DFT results

With DFT (PBEsol), we obtain for Ge (space group No. 227) (pure shear stress on the (110) plane in the [11̄0] direction) a true shear stress (at 1.4% shear strain) of 0.50 GPa, a true shear stress (at 3.5% shear strain) of 1.24 GPa, a true shear stress (at 7% shear strain) of 2.42 GPa, a true shear stress (at 10.5% shear strain) of 3.46 GPa, a true shear stress (at 14% shear strain) of 4.27 GPa and a true shear stress (at 17.5% shear strain) of 4.86 GPa. With transition-state theory on r²SCAN+rVV10, we obtain for the reaction O-H* + Ir(acac)3 → O-Ir(acac)2* + Hacac (Ir(acac)3 = tris(acetylacetonato)iridium) at a full inhibitor layer of (dimethylamino)trimethylsilane (bound by SiMe3(NMe2) + H* → SiC3H9* + C2H7N; 2.8 per nm²) on amorphous SiO₂ film surface with an areal OH density of 4.1/nm² (1.45 nm² supercell, gas pressure 10 Pa) (remark: not checked against measurements; crowded by its periodic images; from a constrained structure, not a true saddle; one patch of a glass that a learned potential made; the final products' energy is unknown; the slab has a lower form; with estimated vibrations) a log10 of the net rate per site in s⁻¹, ignoring competing reactions (150 °C) of -50.8, a log10 of the net rate per site in s⁻¹, ignoring competing reactions (250 °C) of -41.9 and a log10 of the net rate per site in s⁻¹, ignoring competing reactions (350 °C) of -35.9.